We ran LAK + Landauer transport on Al solute at the (112̄1)[11̄00] STGB in hcp Ru (on Ru sites, solute coverage 2.39 atoms/nm²) (remark: the same calculation in r2SCAN missed its lab check on pure metals' clean boundaries; may not be converged) and found that its solute-induced increase in specific grain boundary resistance is 0.14 fΩ m², its Sharvin-corrected specific resistance is 0.538 fΩ m², its average reflection probability R is 45.8 % and its specific Landauer conductance (per unit area) is 0.8516 ×10¹⁵ S/m².
When substitutional Si on the Al site at the Σ7(321)[1̄11] symmetric tilt grain boundary in CsCl-type NiAl (solute coverage 3.26 atoms/nm²) is calculated with r²SCAN + Landauer transport (remark: this method missed its lab check on pure metals' clean boundaries; may not be converged), the solute-induced increase in specific grain boundary resistance is 0.073 fΩ m², the Sharvin-corrected specific resistance is 0.812 fΩ m², the average reflection probability R is 46.0 % and the specific Landauer conductance (per unit area) is 0.5658 ×10¹⁵ S/m².